Computed values

compound	case	theory	remark	result
second intermediate in the aqueous oxidation of the Ge-Ge bond of GeH2(OH)-GeH3 (a cluster model of germanium) by H2O2 with HCl	3 further explicit waters, etchant at 1 mol/L, its parts already together, multistep oxidation; at this point: adduct	ωB97M-V/SMD//B3LYP-D4	-	bond order (Wiberg) of the Ge–Ge linkage to the departing fragment 0.97; IAO-derived charge of the germanium center 0.65 e; q<sub>IAO</sub>(leaving Ge) 0.26 e
Ir(EtCp)(CO)2 adsorbed on Ir(111) precovered with 5.6 CO per nm²	1.61 nm² cell	rev-vdW-DF2	this method missed its lab check on clean surfaces; an adsorbate's ring lies on the surface, and has nearly left its metal; it binds differently on the clean surface	change in E<sub>ads</sub> with respect to the pristine surface (positive = less strongly bound) 0.98 eV